Calculated properties

Within DFT (r2SCAN), orthorhombic FeNi<sub>4</sub>Cu intermetallic in Pmmm is found to have a calculated band gap of 0.00 eV.

trigonal rubidium mercury scandium fluoride (RbHgScF<sub>6</sub>) in P312 was studied in DFT (r2SCAN), where its calculated band gap equals 4.01 eV.

rhombohedral AlGePo in R-3m was studied in hybrid DFT (HSE06), where its calculated band gap equals 0.61 eV.

Within DFT (r2SCAN), orthorhombic calcium neptunium sulfide (Ca<sub>2</sub>NpS<sub>4</sub>) in Pbam is found to have a calculated band gap of 0.79 eV.

Within hybrid DFT (HSE06), C10H9N3OS in P-1 is found to have a calculated band gap of 3.68 eV.

rhombohedral RbYPo<sub>2</sub> in R-3m was studied in hybrid DFT (HSE06), where its calculated band gap equals 1.72 eV.

Cu3Co9O16 in C222 was studied in r2SCAN+U, where its calculated band gap equals 1.19 eV.

monoclinic lanthanum palladium fluoride (LaPd<sub>2</sub>F<sub>8</sub>) in C2/m was studied in hybrid DFT (HSE06), where its calculated band gap equals 2.46 eV.

rhombohedral RbAl(SeO<sub>3</sub>)(SeO<sub>4</sub>) in R-3m was studied in hybrid DFT (HSE06), where its calculated band gap equals 4.78 eV.

Within hybrid DFT (HSE06), Ac₂NTeF in I4̄m2, #119 is found to have a calculated band gap of 2.35 eV.

monoclinic lithium lanthanum protactinium telluride (Li<sub>2</sub>LaPaTe<sub>4</sub>) in P2/m was studied in hybrid DFT (HSE06), where its calculated band gap equals 0.00 eV.

Within hybrid DFT (HSE06), orthorhombic calcium zinc arsenide (Ca<sub>2</sub>ZnAs<sub>2</sub>) in Ibam is found to have a calculated band gap of 0.92 eV.

RbGaGeSe3 in Cmcm was studied in hybrid DFT (HSE06), where its calculated band gap equals 1.00 eV.

rhombohedral thallium neptunium tin sulfide (Tl<sub>2</sub>Np<sub>3</sub>SnS<sub>8</sub>) in R3m was studied in hybrid DFT (HSE06), where its calculated band gap equals 1.70 eV.

trigonal HoErCBr<sub>2</sub> in P3m1 was studied in hybrid DFT (HSE06) (remark: 4f levels left out), where its calculated band gap equals 1.51 eV.

monoclinic rhodium palladium boride (RhPdB) in C2/m was studied in DFT (r2SCAN), where its calculated band gap equals 0.00 eV.